DFT results

MACE-MPA-0 (machine-learned potential) gives rhombohedral MoCoSi4 (space group R-3m) a lowest optical phonon at the zone centre (negative if imaginary) of 81.90 cm⁻¹. PET-MAD-S 1.6 (machine-learned potential) gives Cd3NbAu4 (space group P4/mmm) a lowest optical phonon at the zone centre (negative if imaginary) of 30.36 cm⁻¹. PET-OMAD-S (machine-learned potential) gives In5AlP4Sb2 (space group P3m1) a lowest optical phonon at the zone centre (negative if imaginary) of 23.60 cm⁻¹. DFT-PBEsol predicts that monoclinic NaNi2In2 (space group C2/m) has a lowest optical phonon at the zone centre (negative if imaginary) of 100.7 cm⁻¹. MACE-MPA-0 (machine-learned potential) predicts that TiTaFeCo (space group F-43m) has a lowest optical phonon at the zone centre (negative if imaginary) of 161.9 cm⁻¹. r2SCAN+D3(BJ) gives trigonal WMo2TiSe8 (space group P3m1) a lowest optical phonon at the zone centre (negative if imaginary) of 15.56 cm⁻¹. MACE-MPA-0+D3(BJ) (machine-learned potential) predicts that rhombohedral Pb2Mg2S3Se (space group R3m) has a lowest optical phonon at the zone centre (negative if imaginary) of 38.06 cm⁻¹. MACE-MPA-0 (machine-learned potential) predicts that TaWMo2C4 (space group P3m1) has a lowest optical phonon at the zone centre (negative if imaginary) of 87.93 cm⁻¹. PET-OMat-S+D3(BJ) (machine-learned potential) gives monoclinic C6H2F4 (space group P21/c) (remark: doubtful: it relaxed to a cell whose proportions differ from the given one's by over 8%) a lowest optical phonon at the zone centre (negative if imaginary) of 51.11 cm⁻¹. r2SCAN+D3(BJ) predicts that C6H3F3 (space group C2/c) (at 4.5 GPa) has a lowest optical phonon at the zone centre (negative if imaginary) of 48.60 cm⁻¹. DFT-r2SCAN gives tetragonal WAs (space group I41md) a lowest optical phonon at the zone centre (negative if imaginary) of 99.56 cm⁻¹. DFT-HSE06 gives tetragonal In2BiSe (space group P4/mmm) a lowest optical phonon at the zone centre (negative if imaginary) of -49.06 cm⁻¹. r2SCAN+D3(BJ) gives triclinic C22H24Te4 (space group P-1) a lowest optical phonon at the zone centre (negative if imaginary) of 10.24 cm⁻¹. HSE06+D3 predicts that CS2 (space group Cmce) has a lowest optical phonon at the zone centre (negative if imaginary) of 24.68 cm⁻¹. DFT-PBEsol gives tetragonal Y2RuPt3Si4 (space group P-4m2) a lowest optical phonon at the zone centre (negative if imaginary) of 72.03 cm⁻¹. SevenNet-l3i5 (machine-learned potential) predicts that Cu3Pt3NiSn (space group Amm2) has a lowest optical phonon at the zone centre (negative if imaginary) of 64.59 cm⁻¹. r2SCAN+D3(BJ) gives triclinic C14H12F12I2N2 (space group P-1) (under 4 GPa) a lowest optical phonon at the zone centre (negative if imaginary) of 43.18 cm⁻¹. SG4 predicts that monoclinic Cd3SbI3 (space group Pm) has a lowest optical phonon at the zone centre (negative if imaginary) of 18.50 cm⁻¹. MACE-MPA-0 (machine-learned potential) predicts that orthorhombic PbCu2GeO4 (space group I222) has a lowest optical phonon at the zone centre (negative if imaginary) of -44.39 cm⁻¹. AM05 predicts that RbBe4As3 (space group P4/mmm) has a lowest optical phonon at the zone centre (negative if imaginary) of 59.57 cm⁻¹. MACE-MPA-0 (machine-learned potential) predicts that gamma-TiAl (space group P4/mmm) has a lowest optical phonon at the zone centre (negative if imaginary) of 227.3 cm⁻¹. EAM (force field) predicts that Pt3Cu4 (space group R3m) has a lowest optical phonon at the zone centre (negative if imaginary) of 32.01 cm⁻¹. MACE-MPA-0 (machine-learned potential) predicts that rhombohedral Mg6S3Se2Te (space group R3m) has a lowest optical phonon at the zone centre (negative if imaginary) of 28.30 cm⁻¹. DFT-PBEsol predicts that rutile MgF2 (space group P42/mnm) (-1% biaxial strain in the (001) plane) has a lowest optical phonon at the zone centre (negative if imaginary) of 76.10 cm⁻¹. DFT-PBEsol predicts that cubic TiTcPtAl (space group F-43m) has a lowest optical phonon at the zone centre (negative if imaginary) of 201.2 cm⁻¹. DFT-PBEsol predicts that MgZnO2 (space group I-42d) (+1.5% biaxial strain in the (001) plane, other dimensions held) has a lowest optical phonon at the zone centre (negative if imaginary) of 149.9 cm⁻¹, a mean electronic relative permittivity of 3.809 and a long-wavelength refractive index (mean over directions) of 1.952. GAM predicts that Mg3CdPbSeTe4 (space group Cm) has a lowest optical phonon at the zone centre (negative if imaginary) of 27.97 cm⁻¹, a mean electronic relative permittivity of 6.539 and a long-wavelength refractive index (mean over directions) of 2.557. PET-OMat-S (machine-learned potential) predicts that Mn4Pd4Pt5 (space group I4/m) has a lowest optical phonon at the zone centre (negative if imaginary) of 62.84 cm⁻¹. DFT-r2SCAN gives orthorhombic TaCr2C (space group Cmmm) a lowest optical phonon at the zone centre (negative if imaginary) of 132.7 cm⁻¹. DFT-PBEsol predicts that rhombohedral La2Rh3Ag (space group R-3m) has a lowest optical phonon at the zone centre (negative if imaginary) of 30.90 cm⁻¹. PET-OMat-S+D3(BJ) (machine-learned potential) predicts that monoclinic LuAgSSe (space group C2/m) has a lowest optical phonon at the zone centre (negative if imaginary) of 48.12 cm⁻¹. PET-OMat-S (machine-learned potential) predicts that orthorhombic Au2GeTe3 (space group Imm2) has a lowest optical phonon at the zone centre (negative if imaginary) of 21.66 cm⁻¹.